First-principles data

Calculations on a fluorine–vacancy defect pair (F_O–Va_O) in alpha-quartz SiO2 (charge 0, spin 1/2, about C1 symmetry, nucleus: O with 2 Si at 1.62 to 1.65 Å, 1.65 Å from the atom with the most spin, the lower in isotropic coupling's size of 2 such) with r2SCAN on HSE06 geometries (remark: in a test radical the isotropic part was over 25% off the all-electron value) yield an a_iso(¹⁷O) of -15.2 MHz and an axial component of the ¹⁷O hyperfine tensor, (A∥ − A_iso)/2 of -11.0 MHz.
With PBEsol on HSE06 geometries, we obtain for a carbon dopant on an oxygen site in monoclinic HfO2 (space group #14) (charge +3, spin 1/2, on the O site with 3 Hf at a mean 2.08 Å, about C1 symmetry, nucleus: O with 1 C at 1.38 Å and 2 Hf at 2.20 Å, 1.38 Å from the atom with the most spin) an a_iso(¹⁷O) of -4.65 MHz, an axial component of the ¹⁷O hyperfine tensor, (A∥ − A_iso)/2 of -18.6 MHz, an electric quadrupole interaction constant eQV_zz/h of O-17 of -6.82 MHz and a spin-up minus spin-down electron count in the atom's Voronoi cell of 0.114 electrons.